DFT results

transition state for gas-phase addition of Si₂H₆ to MoO₂Br₂ to form MoO(SiH₃O)(SiH₃)Br₂, singlet PES by ωB97X-D3(BJ) → imaginary frequency magnitude 388 cm^-1, length of the extra molybdenum-silicon bond connecting the two reaction partners 2.86 angstrom, Mayer bond order of the extra molybdenum–silicon bond connecting the two reactant fragments 0.24, sum of Hirshfeld charges on the atoms of the first reactant -0.05 e